Calculated properties

Formula; System; Method; Remark; Result
6-atom Fe nucleus on a Cu(111) substrate; no chemical reaction with the support; r2SCAN+rVV10; this method missed its lab check; E_upright/heaped − E_flat -0.11 eV
short-circuited TiN(111)/Pca2_1-Hf0.5Zr0.5O2(001)/TiN(111) heterostructure with each electrode terminated by its Ti plane; 8 cation planes thick, ordered alloy, rock-salt TiN strained to fit the film, abrupt single-domain model, polarization counted from cubic fluorite, polarized from bottom to top, with one added H atom between cation planes 5 and 6 from the bottom, one per 79 Å², neutral cell, planes counted from the interface that the polarization points away from; r2SCAN+rVV10; "not checked against measurements; the film became distorted at an interface"; "DOS at the Fermi level in cation layer 1 0.23 per eV per cation; DOS at the Fermi level in cation layer 2 0.012 per eV per cation; DOS at the Fermi level in cation layer 3 0.0015 per eV per cation; DOS at the Fermi level in cation layer 4 0.00017 per eV per cation; DOS at the Fermi level in cation layer 5 0.00049 per eV per cation; DOS at the Fermi level in cation layer 6 0.0077 per eV per cation"